Computed values

harmonic transition-state theory on rev-vdW-DF2 predicts that the reaction Ir(Cp)* + O* → Ir* + cyclo[CH(O)CHCHCHCH]* on Ir(100) (remark: this method missed its lab check on barriers; the saddle is only one stage's, and another may be higher; DFT didn't follow the whole path; the saddle is mainly another motion than the bond's breaking) has a 200 °C forward rate constant per site at unit coverages, log10(k/s⁻¹) of -8.4, a 300 °C forward rate constant per site at unit coverages, log10(k/s⁻¹) of -5.0, a 400 °C forward rate constant per site at unit coverages, log10(k/s⁻¹) of -2.5 and a log10 of the reverse reaction rate per site in s⁻¹ at unit coverages and 300 °C of 2.2.
HISS predicts that a V_O centre in the near-interface region of the Al2O3/4H-SiC(0001) system (in a-Al2O3 0.8 Å from interface 1, the Si-face 4H-SiC(0001)/a-Al2O3 interface) (remark: one site in one model; a metastable level in HSE06; includes a wider rearrangement of the stack; the same calculation in HSE06 missed its lab check) has a thermodynamic charge-state transition energy (+1/0) measured from the valence band top of 4H-SiC of 1.40 eV and a thermodynamic charge-state transition energy (-1/-2) measured from the valence band top of 4H-SiC of 3.00 eV.
RPBE predicts that Ti diffusion in fcc Al (bulk) (remark: the same calculation in r2SCAN missed its lab check) has an Em of the Ti–vacancy complex on Al sites of 1.48 eV.
r2SCAN+rVV10 gives the band of the bend of OH bonded to Si (mixed with the motion of the slab's own bonds; the higher in wavenumber of 2 such; one mode per cell) at the reacting site before the step O-H* + SiHCl3 → O-SiHCl2* + HCl on amorphous SiO2 with 4.1 OH per nm² (1.5 nm² cell) (remark: such values missed their lab check in r2SCAN+rVV10; one small patch, and a learned potential made the glass; less sure, as it couples to atoms that were held) a harmonic vibrational frequency of 868 cm-1.
r2SCAN ΔSCF predicts that an In atom (neighbours O at 2.10, 2.12, 2.15, 2.29 and 2.58 Å; H at 1.99 Å; nearest metal In at 3.25 Å; 1.99 Å from the defect) at interstitial H (charge -1; as H on metal; nearest metals In at 2.0 Å, In at 2.1 Å, In at 2.8 Å, In at 3.0 Å and Zn at 3.0 Å) in a-InZnO (In:Zn = 2:1) (remark: not checked against measurements; a learned potential made the glass; usually not the lowest form at this charge; includes a lasting rearrangement of the glass; without the cell's charged background, about 0.2 eV higher per unit of positive charge) has an In 3d core-level binding energy shift relative to the In average in the defect-free film of -0.08 eV.
DFT-r2SCAN predicts that NbP (space group I41md) (NbAs-type structure, in tension along [001], other stresses relaxed) (remark: this method missed its lab check) has an ideal strength in tension (first peak of the true stress vs. strain curve) of 36.7 GPa and a theoretical strength as a fraction of the modulus of elasticity E of 0.168.
TASK predicts that Ga_Al near the Al2O3/GaN(0001) interface (interface 1, GaN (0001) (Ga face)/amorphous Al2O3, d = 4.8 Å into the Al2O3, site bonded to 4 O atoms) (remark: one site in one model; shallow levels aren't counted) has a stable charge state across the GaN band gap of 0.00 e.
transition-state theory with Eckart tunneling on PW6B95-D3(BJ)//ωB97X-D3(BJ) predicts that the gas-phase proton-transfer reaction Sn(CH3)2(NH2)2 + NH3 → Sn(CH3)(NH2)3 + CH4 (remark: the same calculation in ωB97M-V missed its lab check on rates) has a log₁₀ of the rate coefficient in cm³ molecule⁻¹ s⁻¹ at 100 °C in the high-pressure limit of -35.6, a log₁₀ of the rate coefficient in cm³ molecule⁻¹ s⁻¹ at 200 °C in the high-pressure limit of -31.0, a log₁₀ of the rate coefficient in cm³ molecule⁻¹ s⁻¹ at 300 °C in the high-pressure limit of -27.9 and a log₁₀ of the rate coefficient in cm³ molecule⁻¹ s⁻¹ at 400 °C in the high-pressure limit of -25.7.
DFT-r2SCAN predicts that an extra Zn atom in amorphous Ru70Ta30 (relaxed from the largest voids, mean over sites) (remark: a learned potential made the glass) has a Bader effective charge of Zn at the easiest hop's saddle, positive for electron loss of 0.05 e, a volume assigned to zinc by Bader partitioning at the transition state of the lowest-activation-energy hop of 12.0 Å³, a local moment on the Zn atom at the top of the lowest migration barrier of 0 μB and a closest-atom distance from Zn at the transition state of the lowest-barrier diffusion hop of 2.43 angstrom.
r2SCAN on r2SCAN+rVV10 geometries gives a C atom (bonded to 3 H and Si; one of 3 alike) of intact adsorbed SiMe3(NMe2) on pristine tantalum (110) substrate (adsorption density 0.81 nm⁻²) a Bader atomic charge q(C) in the electronic ground state of -0.71 e and a spread of initial-state C 1s binding-energy shifts over like sites (maximum minus minimum) of 0.36 eV.
DD-r2SCAN + one-dimensional multiphonon theory with HSE06 coupling predicts that nitrogen on the oxygen site in α-aluminium oxide (space group R-3c) (spin magnetic moments of 1 and 0 μB in charge states +4 and +3, respectively) (remark: it has rearranged away from the named sites; the same atoms are lower as another defect; an unsure charge correction; the repulsion is overstated; such values missed their lab check badly, and real capture can be far faster) has a direct multiphonon hole capture cross-section at room temperature, charge state +3 of 2.3e-23 cm².
ωB97X-D3(BJ) predicts that gaseous W(PF3)4 (name: tetrakis(trifluorophosphine)tungsten) has a Hirshfeld charge on W of 0.03 e, a least positive Hirshfeld charge on one trifluorophosphine ligand of -0.06 e and a most positive Hirshfeld charge on one trifluorophosphine ligand of 0.05 e.
DFT-HSE06 gives tellurium on the selenium site in cubic ordered ZnSe0.25S0.75 (space group P-43m) (ordered structure, atoms exchanged with the bulk elements) (remark: not checked against measurements) an energy of defect formation with the Fermi level at the gap centre of 0.99 eV, a stable charge state q at midgap EF of 0.00 e and a defect formation energy at the valence band maximum (q = 0) of 0.99 eV.
HSE06-D3(BJ)//r2SCAN+rVV10 gives the reaction O-H* + SiCl4 → O-SiCl3* + HCl (first ligand exchange) on hydroxylated wz-ZnO(0001) at a bridging-OH density of 5.6 nm⁻² (1.08 nm² surface cell) (remark: the polar slab has an unscreened field; the saddle covers only part of the step) a calculated gap between the highest occupied and lowest unoccupied levels of the thin slab at the transition state (surface states included) of 2.91 eV.
DFT-r2SCAN gives a Zn atom (neighbours O at 1.90, 1.97, 1.99 and 2.09 Å; nearest metal Ga at 2.93 Å; 3.14 Å from the defect) at interstitial H (charge +1; as a hydroxyl; nearest metals Zn at 2.4 Å, Ga at 2.6 Å, Zn at 2.6 Å, Zn at 2.7 Å and In at 2.8 Å) in amorphous phase of In-Ga-Zn-O with 5:1:6 cation stoichiometry (remark: such values missed their lab check; a learned potential made the glass) a nuclear quadrupole coupling constant C_Q of ⁶⁷Zn of 34.2 MHz and a quadrupolar asymmetry of 0.61.
harmonic transition-state theory on optB88-vdW//rev-vdW-DF2 predicts that the elementary step Al(CH3)2Cl* → Al(CH3)Cl* + CH3* on IrAl(110) (Al/Ir termination) precovered with 9.8 F per nm² (1.02 nm² surface supercell) (remark: the same calculation in rev-vdW-DF2 missed its lab check on clean surfaces' barriers; the surface itself rearranges; the layer rearranges into a higher form than its reference, and a lower one may exist; an adsorbed state may be short-lived; it may split as it lands; the layer has a lower arrangement that the search missed; the barrier may be too high, as the path starts above the reactants' lowest state; the saddle has no imaginary mode on a rigid slab; the search may have missed a lower arrangement of the layer; may include a further rebuilding of the surface; an earlier saddle may be higher; may be too fast, as any rise to the separated fragments isn't counted; further bonds break past the saddle) has a log10 kf(200 °C) in s⁻¹ of 8.3, a log10 kf(300 °C) in s⁻¹ of 9.1 and a log10 kf(400 °C) in s⁻¹ of 9.7.
PBEsol on HSE06 geometries gives a defect pair of carbon on the oxygen site and sulfur on the oxygen site in m-hafnium dioxide (charge +1, spin 1/2, on the O site with 3 Hf at a mean 2.08 Å and the O site with 3 Hf at a mean 2.08 Å, about C1 symmetry, nucleus: Hf with 6 O at 2.04 to 2.29 Å and 1 S at 2.62 Å, 3.44 Å from the atom with the most spin) (remark: the isotropic part lacks core polarization) a ¹⁷⁷Hf Fermi contact hyperfine interaction of 40.0 MHz and a ¹⁷⁷Hf anisotropic hyperfine parameter b (A∥ = a + 2b) of 5.10 MHz.
r2SCAN+rVV10 predicts that the removal of one surface atom as GeCl(g) on H-passivated Ge(111) (one H per top Ge atom) in which 7.2 H/nm² have been swapped for Cl (surface unit cell of 1.25 nm²) (remark: not checked against measurements; an upper bound) has an E_removal (easiest site found, any ligands from the surface) of 4.72 eV.
DFT-HSE06 predicts that a defect pair of boron on the magnesium site and a magnesium vacancy in B1 magnesia (charge 0, spin 1/2, about Cs symmetry, nucleus: O with 5 Mg at 2.13 to 2.23 Å, with the most spin) (remark: HSE06, which gave the structure, may spread the hole too far) has a Np↑ − Np↓ in the atom's PAW sphere of 0.620 electrons.
r2SCAN+rVV10 gives wurtzite ZnO with Cd on 25% of the cation sites ((0001) film at -3% biaxial strain, one quasi-random Zn36Cd12O48 cell, single domain) (remark: this method missed its lab check) a piezoelectric modulus d33,f of a laterally clamped film along the surface normal of 4.37 pm/V.
DFT-HSE06 gives osmium on the titanium site in rutile titania (space group P42/mnm) (defect charge -1, spin quantum number 1/2, local symmetry approx. C2h) a N↑ − N↓ summed over all O atoms of 0.20 electrons, a N↑ − N↓ summed over all Os atoms of 0.78 electrons and a N↑ − N↓ summed over all Ti atoms of 0.02 electrons.
one-shot HSE06 on r2SCAN+rVV10 orbitals and geometries predicts that an antipolar o-Hf0.5Zr0.5O2 (100) film (Pbca, freestanding, 6 cation layers thick) (indexed using lattice parameters 10.0, 5.2 and 5.1 Å, alternating planes of hafnium and zirconium, uptake of 2 HF per 27 Å² cell on each face) (remark: not checked against measurements; the bare film is only metastable; sensitive to the arrangement of H) has an ionisation potential shift relative to the clean slab (measured from the bulk valence band maximum, averaged over the two faces) of 0.21 eV.
r2SCAN on PBEsol geometries predicts that amorphous Ru35Nb65 (melt-quenched) (remark: not fully relaxed; a learned potential made the glass) has a D(EF) of 0.88 states/(eV atom).
DFT-HSE06 gives sodium on the aluminum site in cubic ordered In0.25Al0.75As (space group P-43m) (chemically ordered alloy) (remark: not converged with the cell's size) a zero-phonon line energy E_ZPL for capture of an electron by the defect with charge -1 of 1.32 eV, a relaxation energy for electron capture in charge state -1 of 0.32 eV, a mean phonon energy of the q → q − 1 electron-capture transition with q = -1 of 26 meV, a lower bound to the Huang-Rhys S factor for electron capture at a centre in charge state -1 of 12.1, a classical electron capture barrier for charge state -1 of 0.78 eV and a photoluminescence peak energy for radiative recombination of a conduction-band electron with the defect in charge state -1 of 1.00 eV.